[hybrid DFT (HSE06)] α-Al2O3 [R-3c, No. 167], pair made of lanthanum at the aluminum position and an oxygen vacancy (LaAl–VO), in its lowest form at each charge (remark: not checked against measurements): formation energy change ΔE_form of the defect in charge state 0 for a -1.5% hydrostatic change in cell volume = 345 meV, formation energy change ΔE_form of the defect in charge state 0 for a +1.5% hydrostatic change in cell volume = -343 meV, E_form(ε_biax = -2%) − E_form(ε_biax = 0), (001) plane, q = 0 = 982 meV, E_form(ε_biax = +2%) − E_form(ε_biax = 0), (001) plane, q = 0 = -967 meV, E_form(ε = -1%) − E_form(ε = 0), uniaxial σ ∥ [100], q = 0, lowest-energy orientation = 165 meV, E_form(ε = +1%) − E_form(ε = 0), uniaxial σ ∥ [100], q = 0, lowest-energy orientation = -176 meV